{"compound": "fluorinated monoclinic HfO₂(1̄11) surface (18.3 F/nm²)", "system": "C atom (bonded to 3 H and N; one of 4 alike) of intact adsorbed SiMe2(NMe2)2, surface coverage 0.76 nm⁻²", "method": "HSE06 ΔSCF on r2SCAN+rVV10 geometries", "remark": "not checked against measurements; the surface is metastable, as it has a lower form; a bond of the surface opens", "carbon 1s core-level shift (CLS) vs. the C atom with 3 H and one N as nearest neighbours in the free SiMe2(NMe2)2 molecule [eV]": 1.92}
{"compound": "short-circuited SrRuO₃/BaTiO₃/SrRuO₃ (001) capacitor with a tetragonal P4mm film and SrO-terminated electrodes", "system": "17 cation planes thick, ending in TiO2, cubic perovskite SrRuO3 strained to fit the film, abrupt single-domain model, with Hf in place of all the outermost cations at its top interface, polarized away from the top interface, at the interface that the polarization points away from", "method": "r2SCAN+rVV10", "remark": "not checked against measurements", "number of contacts per unit area between film Hf and electrode Sr atoms [per nm²]": 25.4, "shortest Hf(film)–Sr(electrode) distance [angstrom]": 3.50, "mean contact distance between the film's hafnium and the electrode's strontium atoms [angstrom]": 3.50, "number of contacts per unit area between film Ba and electrode Sr atoms [per nm²]": 6.4, "shortest Ba(film)–Sr(electrode) distance [angstrom]": 4.23, "mean contact distance between the film's barium and the electrode's strontium atoms [angstrom]": 4.23}